| Formula | Space group | System | Theory | Result |
|---|---|---|---|---|
| TaNiSr2O6 | Fm-3m | magnetic moments reversed on every other (111) plane | PBEsol | density of electronic states g(E) within roughly 0.4 eV on either side of the Fermi level 0.270 states/eV per atom; maximum spin magnetic moment on a single atom 0.454 μB; ΔE relative to the ferromagnetic (FM) start 119.3 meV per Ni atom |
| HgPbSTe | R3m | - | HSE06 | V/N 35.4 Å³ per atom |
| XeC2O4F2 | C2/m | under 1.5 GPa | r²SCAN+D3(BJ) | calculated energy band gap 3.87 eV |
| WCrN2 | Pmm2 | +1.6% equibiaxial strain in (001) | r2SCAN | longest center-to-vertex distance in the W coordination polyhedron 2.162 Å; (001) out-of-plane strain -0.950 % |